Calculated properties

Formula & Space group & Case & Method & Relative weight of the Wigner coherence term in κ_lat at 300 K (BTE with an ML interatomic potential) [%] & Proportion of heat-carrying phonon scattering due to 4-phonon interactions at 300 K (Peierls-Boltzmann equation, machine-learning force field) [%] & Λ_50 at 300 K (phonon BTE, MLIP) [nm] \\
\hline
In2Se3 & Cm & temperature: 300 & Boltzmann equation in PET-OMat, on a structure that the potential relaxed and DFT didn't & 4 & 25 & 21.8 \\
cubic BaCl2 & Fm-3m & temperature: 300 & Boltzmann equation in PET-MAD, on a structure that the potential relaxed and DFT didn't & 4 & 12 & 19.5 \\